Relaxed structures from a DFT study of Si on C's site next to vanadium (V, which isn't a vacancy) on Si's site in SiC (P63mc)

They can include metastable forms and reference structures, such as a clean host or a free molecule. Learned potentials proposed many of the starting structures, and made any amorphous part.

A periodic cell (C199Si200V, charge -1, net moment 2 μB), relaxed in HSE06:
400
Lattice="15.3638 0 0 -7.6819 13.3055 0 0 0 20.1123" pbc="T T T"
Si 0 0.001 -0.002
Si 6.146 0.001 -0.001
Si 9.218 0.001 -0.001
Si -1.536 2.662 -0.001
Si 1.535 2.662 -0.001
Si 4.61 2.662 -0.001
Si 7.682 2.662 -0.002
Si 10.754 2.662 -0.001
Si -3.071 5.324 0.001
Si 0 5.323 0
Si 3.071 5.324 0.001
Si 6.146 5.322 -0.001
Si 9.218 5.322 -0.001
Si -4.608 7.984 -0.001
Si -1.536 7.983 0
Si 1.536 7.983 0
Si 4.608 7.984 -0.001
Si -6.146 10.645 -0.002
Si -3.073 10.643 -0.001
Si 0 10.643 0.001
Si 3.072 10.644 -0.001
Si 6.145 10.645 -0.002
C 0 0 1.883
C 3.071 -0.001 1.879
C 6.145 0.001 1.884
C 9.218 0.001 1.884
C 12.293 -0.001 1.879
C -1.535 2.662 1.882
C 1.535 2.662 1.882
C 4.61 2.661 1.884
C 7.682 2.662 1.883
C 10.754 2.661 1.884
C -3.071 5.323 1.885
C 0 5.323 1.885
C 3.071 5.323 1.885
C 6.146 5.323 1.884
C 9.217 5.323 1.884
C -4.608 7.985 1.882
C -1.536 7.984 1.885
C 1.536 7.984 1.885
C 4.608 7.985 1.882
C 7.682 7.986 1.879
C -6.146 10.645 1.883
C -3.073 10.643 1.882
C 0 10.643 1.885
C 3.073 10.643 1.882
C 6.146 10.645 1.883
Si 0 1.774 2.512
Si 3.07 1.773 2.508
Si 6.148 1.776 2.517
Si 9.215 1.776 2.517
Si 12.293 1.773 2.508
Si -1.536 4.435 2.514
Si 1.536 4.435 2.514
Si 4.608 4.436 2.512
Si 7.682 4.432 2.517
Si 10.756 4.436 2.512
Si -3.073 7.097 2.514
Si 0 7.097 2.515
Si 3.073 7.097 2.514
Si 6.146 7.1 2.508
Si 9.218 7.1 2.508
Si -4.61 9.758 2.512
Si -1.537 9.758 2.514
Si 1.536 9.758 2.514
Si 4.61 9.758 2.512
Si 7.682 9.758 2.512
Si -6.146 12.419 2.512
Si -3.076 12.418 2.508
Si 0 12.417 2.512
Si 3.076 12.418 2.508
Si 6.146 12.419 2.512
C 0 1.773 4.401
C 3.066 1.77 4.393
C 6.148 1.776 4.41
C 9.216 1.776 4.41
C 12.297 1.77 4.393
C -1.536 4.435 4.405
C 1.536 4.435 4.405
C 4.608 4.436 4.399
C 7.682 4.433 4.41
C 10.756 4.436 4.399
C -3.073 7.097 4.405
C 0 7.097 4.405
C 3.073 7.097 4.405
C 6.146 7.104 4.393
C 9.218 7.104 4.393
C -4.611 9.759 4.401
C -1.537 9.758 4.405
C 1.537 9.758 4.405
C 4.61 9.759 4.401
C 7.682 9.76 4.403
C -6.147 12.418 4.403
C -3.08 12.415 4.393
C 0 12.417 4.399
C 3.079 12.415 4.393
C 6.147 12.418 4.403
Si 0 0 5.026
Si 3.07 -0.001 5.024
Si 12.293 -0.001 5.024
Si -1.535 2.66 5.025
Si 1.535 2.66 5.025
Si 4.599 2.657 5.013
Si 10.764 2.657 5.013
Si -3.074 5.322 5.028
Si 0 5.322 5.028
Si 3.073 5.322 5.028
Si 6.145 5.333 5.013
Si 9.219 5.333 5.013
Si -4.61 7.986 5.025
Si -1.537 7.984 5.028
Si 1.537 7.984 5.028
Si 4.61 7.986 5.025
Si 7.682 7.986 5.024
Si -6.146 10.645 5.026
Si -3.075 10.645 5.025
Si 0 10.646 5.028
Si 3.075 10.645 5.025
Si 6.146 10.645 5.026
Si -1.545 13.3 5.013
Si 1.545 13.3 5.013
Si 7.682 2.662 5.061
C 0 -0.001 6.911
C 3.07 -0.001 6.91
C 12.294 -0.001 6.91
C -1.531 2.659 6.907
C 1.531 2.659 6.907
C 4.583 2.652 6.881
C 10.781 2.652 6.881
C -3.073 5.323 6.913
C 0 5.323 6.912
C 3.072 5.323 6.913
C 6.141 5.35 6.881
C 9.223 5.35 6.881
C -4.609 7.989 6.907
C -1.537 7.984 6.912
C 1.536 7.984 6.912
C 4.608 7.989 6.907
C 7.682 7.987 6.91
C -6.147 10.645 6.911
C -3.078 10.641 6.907
C 0 10.645 6.913
C 3.077 10.641 6.907
C 6.146 10.645 6.911
C -1.558 13.288 6.881
C 1.558 13.288 6.881
C 7.682 2.662 6.971
Si 7.682 0.798 7.512
Si 1.535 0.887 7.541
Si 4.609 0.888 7.537
Si 10.754 0.888 7.537
Si 13.828 0.887 7.541
Si 0 3.547 7.54
Si 3.063 3.546 7.544
Si 12.301 3.546 7.544
Si 6.068 3.593 7.512
Si 9.295 3.593 7.512
Si -1.537 6.21 7.543
Si 1.536 6.21 7.543
Si 4.607 6.219 7.544
Si 7.682 6.209 7.537
Si 10.757 6.219 7.544
Si -3.074 8.872 7.54
Si 0 8.871 7.543
Si 3.074 8.872 7.54
Si 6.145 8.872 7.541
Si 9.218 8.872 7.541
Si -4.61 11.531 7.541
Si -1.544 11.525 7.544
Si 1.543 11.525 7.544
Si 4.61 11.531 7.541
Si 7.682 11.532 7.542
C 7.682 0.661 9.337
C 5.949 3.662 9.337
C 9.414 3.662 9.337
C 1.533 0.886 9.434
C 4.61 0.888 9.431
C 10.754 0.888 9.431
C 13.83 0.886 9.434
V 7.682 2.662 9.383
C 3.034 3.546 9.433
C 12.329 3.546 9.433
C 0 3.55 9.429
C -1.533 6.212 9.433
C 1.533 6.212 9.433
C 4.592 6.244 9.433
C 7.682 6.209 9.431
C 10.772 6.244 9.433
C -3.072 8.87 9.429
C 0 8.867 9.433
C 3.071 8.87 9.429
C 6.145 8.874 9.434
C 9.218 8.874 9.434
C -4.612 11.53 9.434
C -1.558 11.5 9.433
C 1.557 11.5 9.433
C 4.612 11.53 9.434
C 7.682 11.532 9.434
Si 0 -0.001 10.055
Si 3.074 0.001 10.055
Si 12.29 0.001 10.055
Si -1.522 2.662 10.056
Si 1.522 2.662 10.056
Si 4.582 2.673 10.055
Si 10.781 2.673 10.055
Si -3.071 5.324 10.051
Si 0 5.323 10.052
Si 3.071 5.324 10.051
Si 6.122 5.34 10.055
Si 9.242 5.34 10.055
Si -4.602 7.996 10.056
Si -1.536 7.984 10.052
Si 1.536 7.984 10.052
Si 4.602 7.996 10.056
Si 7.682 7.983 10.055
Si -6.147 10.646 10.055
Si -3.08 10.632 10.056
Si 0 10.643 10.051
Si 3.08 10.632 10.056
Si 6.147 10.646 10.055
Si -1.54 13.277 10.055
Si 1.539 13.277 10.055
Si 7.682 2.662 11.659
C 0 -0.001 11.944
C -1.513 2.661 11.943
C 1.512 2.661 11.943
C 4.529 2.663 11.947
C 10.834 2.663 11.947
C -3.067 5.326 11.942
C 0 5.324 11.94
C 3.067 5.326 11.942
C 6.104 5.391 11.947
C 9.259 5.391 11.947
C -4.598 8.005 11.943
C -1.535 7.983 11.94
C 1.535 7.983 11.94
C 4.598 8.005 11.943
C 7.682 7.994 11.945
C -6.147 10.646 11.944
C -3.085 10.624 11.943
C 0 10.638 11.942
C 3.085 10.624 11.943
C 6.147 10.646 11.944
C -1.575 13.236 11.947
C 1.575 13.236 11.947
C -4.618 13.301 11.944
C 4.618 13.301 11.945
Si 5.989 1.684 12.611
Si 9.375 1.684 12.611
Si 0 1.773 12.574
Si 3.032 1.775 12.571
Si 12.331 1.775 12.571
Si -1.533 4.435 12.567
Si 1.533 4.435 12.567
Si 4.604 4.438 12.574
Si 10.759 4.438 12.574
Si 7.682 4.616 12.611
Si -3.071 7.099 12.567
Si 0 7.097 12.566
Si 3.071 7.099 12.567
Si 6.124 7.131 12.571
Si 9.239 7.131 12.571
Si -4.61 9.758 12.574
Si -1.538 9.755 12.567
Si 1.538 9.755 12.567
Si 4.61 9.758 12.574
Si 7.682 9.762 12.57
Si -6.149 12.417 12.57
Si -3.092 12.384 12.571
Si 0 12.413 12.574
Si 3.092 12.384 12.571
Si 6.149 12.417 12.57
C 0 1.773 14.467
C 3.062 1.772 14.468
C 6.115 1.757 14.496
C 9.248 1.757 14.496
C 12.302 1.772 14.468
C -1.536 4.435 14.463
C 1.536 4.435 14.463
C 4.61 4.435 14.47
C 10.754 4.435 14.47
C 7.682 4.47 14.496
C -3.073 7.097 14.463
C 0 7.097 14.461
C 3.073 7.097 14.463
C 6.142 7.107 14.468
C 9.222 7.107 14.468
C -4.611 9.759 14.467
C -1.537 9.757 14.463
C 1.537 9.757 14.463
C 4.61 9.759 14.467
C 7.682 9.761 14.464
C -6.148 12.418 14.464
C -3.08 12.41 14.468
C 0 12.42 14.47
C 3.08 12.41 14.468
C 6.148 12.418 14.464
Si 7.682 2.662 15.046
Si 0 0 15.084
Si -1.533 2.662 15.087
Si 1.533 2.662 15.087
Si 4.596 2.66 15.097
Si 10.767 2.66 15.097
Si -3.073 5.322 15.083
Si 0 5.323 15.082
Si 3.073 5.322 15.083
Si 6.141 5.334 15.097
Si 9.223 5.334 15.097
Si -4.607 7.987 15.087
Si -1.536 7.984 15.082
Si 1.536 7.984 15.082
Si 4.607 7.987 15.087
Si 7.682 7.987 15.085
Si -6.146 10.645 15.084
Si -3.074 10.642 15.087
Si 0 10.645 15.083
Si 3.074 10.642 15.087
Si 6.146 10.645 15.084
Si -4.613 13.304 15.085
Si -1.544 13.296 15.097
Si 1.544 13.296 15.097
Si 4.612 13.304 15.085
C 0 0 16.971
C 3.072 0 16.972
C 12.292 0 16.972
C -1.535 2.663 16.974
C 1.535 2.663 16.974
C 4.603 2.664 16.981
C 7.682 2.662 16.954
C 10.761 2.664 16.981
C -3.071 5.324 16.972
C 0 5.323 16.97
C 3.071 5.324 16.972
C 6.14 5.327 16.981
C 9.223 5.327 16.981
C -4.607 7.984 16.974
C -1.536 7.983 16.97
C 1.536 7.983 16.97
C 4.607 7.984 16.974
C 7.682 7.985 16.972
C -6.146 10.645 16.971
C -3.072 10.643 16.974
C 0 10.643 16.972
C 3.072 10.643 16.974
C 6.146 10.645 16.971
C -1.538 13.299 16.981
C 1.538 13.299 16.981
Si 1.536 0.888 17.599
Si 4.608 0.887 17.601
Si 7.682 0.889 17.594
Si 10.755 0.887 17.601
Si 13.828 0.888 17.599
Si 6.147 3.548 17.594
Si 9.217 3.548 17.594
Si 0 3.55 17.6
Si 3.07 3.551 17.604
Si 12.293 3.551 17.604
Si -1.536 6.21 17.598
Si 1.535 6.21 17.598
Si 4.606 6.211 17.604
Si 7.682 6.211 17.601
Si 10.758 6.211 17.604
Si -3.072 8.87 17.6
Si 0 8.87 17.598
Si 3.071 8.87 17.6
Si 6.145 8.871 17.599
Si 9.219 8.871 17.599
Si -4.609 11.531 17.599
Si -1.536 11.529 17.604
Si 1.536 11.529 17.604
Si 4.609 11.531 17.599
Si 7.682 11.532 17.599
C 1.536 0.888 19.49
C 4.608 0.887 19.492
C 7.682 0.889 19.489
C 10.755 0.887 19.492
C 13.828 0.888 19.49
C 3.071 3.55 19.494
C 6.146 3.548 19.489
C 9.217 3.548 19.489
C 12.292 3.55 19.494
C 0 3.55 19.491
C -1.536 6.21 19.491
C 1.535 6.21 19.491
C 4.607 6.21 19.494
C 7.682 6.211 19.492
C 10.756 6.21 19.494
C -3.072 8.87 19.491
C 0 8.87 19.491
C 3.071 8.87 19.491
C 6.144 8.871 19.49
C 9.219 8.871 19.49
C -4.609 11.531 19.49
C -1.536 11.53 19.494
C 1.536 11.53 19.494
C 4.609 11.531 19.49
C 7.682 11.532 19.49
Si 3.072 0 20.109
Si 12.292 0 20.109
Si 7.682 7.985 20.109

A periodic cell (C199Si200V, charge +1), relaxed in DD-r2SCAN (15.1% exact exchange):
400
Lattice="15.3472 0 0 -7.6736 13.291 0 0 0 20.0951" pbc="T T T"
Si -0.001 0 -0.002
Si -1.534 2.659 -0.001
Si 1.533 2.659 -0.001
Si -3.069 5.317 0
Si -0.001 5.317 -0.001
Si 3.068 5.317 0
Si -4.604 7.976 -0.001
Si -1.535 7.975 -0.001
Si 1.534 7.975 -0.001
Si 4.603 7.976 -0.001
Si -6.14 10.633 -0.002
Si -3.07 10.632 -0.001
Si -0.001 10.632 0
Si 3.069 10.632 -0.001
Si 6.139 10.633 -0.002
C -0.001 0 1.883
C 3.068 0 1.881
C 6.138 0.001 1.885
C 9.208 0.001 1.885
C 12.278 0 1.881
C -1.535 2.659 1.883
C 1.534 2.659 1.883
C 4.604 2.658 1.885
C 7.673 2.659 1.885
C 10.742 2.658 1.885
C -3.069 5.317 1.884
C -0.001 5.317 1.884
C 3.068 5.317 1.884
C 6.139 5.316 1.885
C 9.207 5.316 1.885
C -4.604 7.975 1.883
C -1.535 7.975 1.884
C 1.534 7.975 1.884
C 4.603 7.975 1.883
C 7.673 7.976 1.881
C -6.14 10.633 1.883
C -3.07 10.633 1.883
C -0.001 10.632 1.884
C 3.069 10.633 1.883
C 6.139 10.633 1.883
Si -0.001 1.772 2.509
Si 3.066 1.771 2.506
Si 6.139 1.773 2.509
Si 9.207 1.773 2.509
Si 12.28 1.771 2.506
Si -1.534 4.431 2.51
Si 1.533 4.431 2.51
Si 4.602 4.432 2.507
Si 7.673 4.43 2.509
Si 10.744 4.432 2.507
Si -3.07 7.09 2.51
Si -0.001 7.089 2.51
Si 3.068 7.09 2.51
Si 6.138 7.092 2.506
Si 9.208 7.092 2.506
Si -4.606 9.748 2.509
Si -1.536 9.746 2.51
Si 1.535 9.746 2.51
Si 4.604 9.748 2.509
Si 7.673 9.748 2.509
Si -6.14 12.405 2.509
Si -3.073 12.404 2.506
Si -0.001 12.403 2.507
Si 3.072 12.404 2.506
Si 6.139 12.405 2.509
C -0.001 1.771 4.399
C 3.065 1.77 4.396
C 6.139 1.773 4.411
C 9.207 1.773 4.411
C 12.281 1.77 4.396
C -1.535 4.43 4.401
C 1.534 4.43 4.401
C 4.602 4.431 4.399
C 7.673 4.43 4.411
C 10.744 4.431 4.399
C -3.07 7.09 4.401
C -0.001 7.089 4.401
C 3.069 7.09 4.401
C 6.139 7.094 4.396
C 9.207 7.094 4.396
C -4.606 9.748 4.399
C -1.536 9.747 4.401
C 1.535 9.747 4.401
C 4.605 9.748 4.399
C 7.673 9.748 4.4
C -6.141 12.405 4.4
C -3.074 12.403 4.396
C -0.001 12.404 4.399
C 3.073 12.403 4.396
C 6.139 12.405 4.4
Si -0.001 0 5.02
Si -1.532 2.658 5.017
Si 1.531 2.658 5.017
Si 4.592 2.657 5.006
Si 7.673 2.659 5.018
Si 10.754 2.657 5.006
Si -3.067 5.319 5.019
Si -0.001 5.317 5.02
Si 3.066 5.319 5.019
Si 6.134 5.327 5.006
Si 9.212 5.327 5.006
Si -4.603 7.978 5.017
Si -1.535 7.975 5.02
Si 1.534 7.975 5.02
Si 4.602 7.978 5.017
Si 7.673 7.979 5.018
Si -6.14 10.634 5.02
Si -3.072 10.631 5.017
Si -0.001 10.629 5.019
Si 3.071 10.631 5.017
Si 6.139 10.634 5.02
Si -4.608 13.289 5.018
Si -1.542 13.282 5.006
Si 1.541 13.282 5.006
Si 4.607 13.289 5.018
C -0.001 -0.001 6.905
C -1.53 2.656 6.902
C 1.529 2.656 6.902
C 4.582 2.652 6.892
C 10.765 2.652 6.892
C -3.068 5.318 6.905
C -0.001 5.317 6.905
C 3.067 5.318 6.905
C 6.133 5.339 6.892
C 9.213 5.339 6.892
C -4.604 7.981 6.902
C -1.535 7.975 6.905
C 1.534 7.975 6.905
C 4.603 7.981 6.902
C 7.673 7.978 6.905
C -6.141 10.634 6.905
C -3.075 10.63 6.902
C -0.001 10.631 6.905
C 3.074 10.63 6.902
C 6.14 10.634 6.905
C -4.608 13.29 6.905
C -1.552 13.276 6.892
C 1.551 13.276 6.892
C 4.607 13.29 6.905
C 7.673 2.659 6.973
Si 7.673 0.797 7.482
Si 1.53 0.885 7.535
Si 4.593 0.88 7.533
Si 10.753 0.88 7.533
Si 13.816 0.885 7.535
Si -0.001 3.546 7.532
Si 3.049 3.548 7.534
Si 12.297 3.548 7.534
Si 6.061 3.589 7.482
Si 9.285 3.589 7.482
Si -1.532 6.205 7.535
Si 1.531 6.205 7.535
Si 4.591 6.219 7.534
Si 7.673 6.215 7.533
Si 10.755 6.219 7.534
Si -3.069 8.861 7.532
Si -0.001 8.857 7.535
Si 3.068 8.861 7.532
Si 6.137 8.865 7.535
Si 9.209 8.865 7.535
Si -4.607 11.516 7.535
Si -1.543 11.5 7.534
Si 1.542 11.5 7.534
Si 4.606 11.516 7.535
Si 7.673 11.519 7.535
V 7.673 2.659 9.341
C 7.673 0.756 9.393
C 1.531 0.886 9.425
C 4.598 0.883 9.425
C 10.748 0.883 9.425
C 13.815 0.886 9.425
C -0.001 3.548 9.421
C 3.045 3.546 9.421
C 12.301 3.546 9.422
C 6.025 3.61 9.393
C 9.321 3.61 9.393
C -1.533 6.204 9.424
C 1.531 6.204 9.424
C 4.59 6.223 9.421
C 7.673 6.209 9.425
C 10.756 6.223 9.422
C -3.067 8.86 9.421
C -0.001 8.858 9.424
C 3.066 8.86 9.421
C 6.137 8.864 9.425
C 9.209 8.864 9.425
C -4.607 11.517 9.425
C -1.546 11.498 9.422
C 1.545 11.498 9.422
C 4.606 11.517 9.425
C 7.673 11.519 9.426
Si -1.52 2.657 10.049
Si 1.519 2.657 10.049
Si -3.062 5.321 10.048
Si -0.001 5.318 10.047
Si 3.061 5.321 10.048
Si -4.599 7.989 10.049
Si -1.534 7.974 10.047
Si 1.533 7.974 10.047
Si 4.598 7.989 10.049
Si -3.079 10.621 10.049
Si -0.001 10.625 10.048
Si 3.078 10.621 10.049
Si 6.14 10.634 10.05
Si 9.206 10.634 10.05
Si 7.673 13.289 10.05
Si 4.555 2.648 10.059
Si 10.791 2.648 10.059
Si 6.123 5.364 10.059
Si 9.223 5.364 10.059
Si 7.673 7.989 10.05
Si -4.616 13.285 10.05
Si -1.569 13.254 10.059
Si 1.568 13.254 10.059
Si 4.615 13.285 10.05
Si 7.673 2.659 11.625
C -0.001 -0.001 11.933
C -1.513 2.659 11.931
C 1.512 2.659 11.931
C 4.526 2.661 11.934
C 10.82 2.661 11.934
C -3.063 5.321 11.931
C -0.001 5.319 11.93
C 3.062 5.321 11.931
C 6.097 5.383 11.934
C 9.249 5.383 11.934
C -4.593 7.994 11.931
C -1.533 7.974 11.93
C 1.532 7.974 11.93
C 4.592 7.994 11.931
C 7.673 7.986 11.934
C -6.14 10.634 11.933
C -3.08 10.614 11.931
C -0.001 10.625 11.931
C 3.079 10.614 11.931
C 6.139 10.634 11.933
C -1.572 13.223 11.934
C 1.571 13.223 11.934
C -4.614 13.286 11.934
C 4.613 13.286 11.934
Si 5.967 1.674 12.595
Si 9.379 1.674 12.595
Si -0.001 1.771 12.565
Si 3.022 1.77 12.566
Si 12.324 1.77 12.566
Si -1.529 4.432 12.562
Si 1.528 4.432 12.562
Si 4.59 4.439 12.569
Si 10.756 4.439 12.569
Si 7.673 4.628 12.595
Si -3.066 7.094 12.562
Si -0.001 7.089 12.561
Si 3.065 7.094 12.562
Si 6.117 7.131 12.566
Si 9.229 7.131 12.566
Si -4.606 9.748 12.566
Si -1.537 9.741 12.562
Si 1.536 9.741 12.562
Si 4.605 9.748 12.565
Si 7.673 9.754 12.564
Si -6.146 12.402 12.564
Si -3.096 12.366 12.566
Si -0.001 12.39 12.569
Si 3.094 12.366 12.566
Si 6.145 12.402 12.564
C -0.001 1.771 14.454
C 3.06 1.771 14.454
C 6.116 1.759 14.467
C 9.23 1.759 14.467
C 12.287 1.771 14.454
C -1.534 4.431 14.451
C 1.533 4.43 14.451
C 4.604 4.431 14.455
C 10.742 4.431 14.455
C 7.673 4.457 14.467
C -3.07 7.09 14.451
C -0.001 7.089 14.45
C 3.069 7.09 14.451
C 6.135 7.098 14.454
C 9.211 7.098 14.454
C -4.606 9.748 14.454
C -1.536 9.747 14.451
C 1.535 9.747 14.451
C 4.605 9.748 14.454
C 7.673 9.75 14.453
C -6.142 12.404 14.453
C -3.076 12.398 14.454
C -0.001 12.405 14.455
C 3.075 12.398 14.454
C 6.141 12.404 14.453
Si 7.673 2.659 15.041
Si -0.001 0 15.076
Si -1.531 2.66 15.078
Si 1.53 2.66 15.078
Si 4.59 2.659 15.084
Si 10.756 2.659 15.084
Si -3.067 5.318 15.074
Si -0.001 5.318 15.073
Si 3.066 5.318 15.074
Si 6.131 5.328 15.084
Si 9.215 5.328 15.084
Si -4.602 7.978 15.078
Si -1.534 7.975 15.073
Si 1.533 7.975 15.073
Si 4.601 7.978 15.078
Si 7.673 7.98 15.076
Si -6.14 10.634 15.076
Si -3.071 10.629 15.078
Si -0.001 10.63 15.074
Si 3.07 10.629 15.078
Si 6.139 10.634 15.076
Si -4.609 13.289 15.076
Si -1.541 13.28 15.084
Si 1.54 13.28 15.084
Si 4.608 13.289 15.076
C 7.673 2.659 16.937
C -0.001 0 16.958
C 3.068 0 16.958
C 12.278 0 16.958
C -1.534 2.66 16.959
C 1.533 2.66 16.959
C 4.6 2.659 16.962
C 10.746 2.659 16.962
C -3.069 5.317 16.958
C -0.001 5.317 16.956
C 3.068 5.317 16.958
C 6.136 5.32 16.962
C 9.211 5.32 16.962
C -4.603 7.975 16.959
C -1.535 7.975 16.956
C 1.534 7.975 16.956
C 4.602 7.975 16.959
C 7.673 7.976 16.958
C -6.14 10.633 16.958
C -3.07 10.632 16.959
C -0.001 10.632 16.958
C 3.069 10.632 16.959
C 6.138 10.633 16.958
C -1.536 13.288 16.962
C 1.535 13.288 16.962
Si 1.533 0.887 17.586
Si 4.602 0.886 17.587
Si 7.673 0.888 17.58
Si 10.744 0.886 17.587
Si 13.813 0.887 17.586
Si -0.001 3.546 17.587
Si 3.066 3.546 17.588
Si 6.139 3.544 17.58
Si 9.207 3.544 17.58
Si 12.28 3.546 17.588
Si -1.534 6.203 17.585
Si 1.533 6.203 17.585
Si 4.601 6.204 17.588
Si 7.673 6.205 17.587
Si 10.745 6.204 17.588
Si -3.069 8.86 17.587
Si -0.001 8.86 17.585
Si 3.068 8.86 17.587
Si 6.138 8.862 17.586
Si 9.208 8.862 17.586
Si -4.605 11.518 17.586
Si -1.535 11.516 17.588
Si 1.534 11.516 17.588
Si 4.604 11.518 17.586
Si 7.673 11.519 17.586
C 1.534 0.887 19.475
C 4.603 0.886 19.475
C 7.673 0.888 19.472
C 10.743 0.886 19.475
C 13.812 0.887 19.475
C -0.001 3.545 19.475
C 3.069 3.545 19.477
C 6.14 3.544 19.472
C 9.207 3.544 19.472
C 12.278 3.545 19.477
C -1.535 6.203 19.475
C 1.534 6.203 19.475
C 4.603 6.203 19.477
C 7.673 6.203 19.475
C 10.743 6.203 19.477
C -3.069 8.861 19.475
C -0.001 8.861 19.475
C 3.068 8.861 19.475
C 6.138 8.861 19.475
C 9.208 8.861 19.475
C -4.605 11.519 19.475
C -1.535 11.519 19.477
C 1.534 11.519 19.477
C 4.603 11.519 19.475
C 7.673 11.519 19.475
Si 3.068 0 20.093
Si 6.138 0.001 20.093
Si 9.208 0.001 20.093
Si 12.278 0 20.093
Si 4.604 2.658 20.093
Si 7.673 2.659 20.092
Si 10.742 2.658 20.093
Si 6.139 5.317 20.093
Si 9.207 5.317 20.093
Si 7.673 7.976 20.093
